compound & system & method & remark & result \\
\hline
an O vacancy with added N near the interface of orthorhombic Hf0.5Zr0.5O2(100) on amorphous SiO2 & 0.3 Å into the orthorhombic Hf0.5Zr0.5O2 from interface 1 & HSE06 & one site in one model; not checked against measurements & binding energy (positive if bound) relative to a free N atom (charge 0 before and after) 5.10 eV; binding energy (positive if bound) relative to a free N atom (charge -1 before and after) 7.99 eV; binding energy (positive if bound) relative to a free N atom (Fermi level at mid-gap of orthorhombic Hf0.5Zr0.5O2) 3.61 eV; binding energy (positive if bound) relative to a free N atom (Fermi level at the CBM of orthorhombic Hf0.5Zr0.5O2) 7.47 eV \\
V_O with added N near the a-Al2O3/a-InGaZnO4 interface & 2.4 Å into the a-InGaZnO4 from interface 1 & r2SCAN & one site in one model; a nearby site is lower; a lower state of another sort isn't counted; a lower structure may be missing; includes a wider rearrangement of the stack; its depth differs with its charge; not checked against measurements & binding energy (positive if bound) relative to a free N atom (Fermi level at the VBM of amorphous InGaZnO4) 3.48 eV; binding energy (positive if bound) relative to a free N atom (Fermi level at mid-gap of amorphous InGaZnO4) 2.73 eV \\